DFT-PBE gives Cr$_{3}$Co$_{3}$SiAs$_{2}$ (P$\bar{6}$2m) a largest local moment of 2.48 Bohr magnetons, a magnetization of 0.32 T, a magnitude of the spin polarisation of the Fermi-level density of states of 13 % and an E(lowest non-FM order) − E(FM) of -80 meV per magnetic atom.
DFT-r2SCAN gives NaCo4S5 (P-6m2) a heat of formation of -0.6 eV per atom.
DFT-PBEsol gives NaO$_{3}$ (Imm2) a theoretical minimum direct band gap of 1.08 eV.
DFT-r2SCAN gives Hf4CoP (P4/nbm) a largest local moment of 1.23 Bohr magnetons, a magnetization of 0.00 T, a magnitude of the spin polarisation of the Fermi-level density of states of 0.0 % and an E(lowest non-FM order) − E(FM) of -100 meV per magnetic atom.
r²SCAN+rVV10 predicts that BaSrI$_{3}$ (Cmc2$_{1}$) has a theoretical density of 4.74 g/cm3 and a cohesive energy of the solid of 3.51 eV per atom.
DFT-HSE06 predicts that BaCaSiO$_{4}$ (P3) has a theoretical energy gap of 6.3 eV.
DFT-HSE06 gives LiMgGaF6 (P42nm) a theoretical energy gap of 8.8 eV.
the RPA on the volume (on PBEsol's orbitals) gives RaAl$_{2}$Te$_{4}$ (P4/nbm) a volume in the random-phase approximation of 36.30 Å³/atom.